Simulation summary

TASK on r2SCAN geometries gives GaAs (F-43m) with Zr on 1.56% of the Ga sites (3.4×10²⁰ cm⁻³) (periodic array of neutral dopants, at the undoped r2SCAN lattice, no spin-orbit coupling) (remark: not checked against measurements) a computed mean energy of the majority-spin Zr d level in the gap above the valence band edge of 1.37 eV, a computed low-energy edge of the majority-spin zirconium d level in the forbidden gap, referenced to the valence band top of 1.27 eV, a computed majority-spin Zr d gap-level top, E − E_VBM of 1.45 eV, a percent occupancy of the majority-spin Zr d level in the forbidden gap of 50 % and a Zr weight of the majority-spin Zr d level in the band gap of 70 %.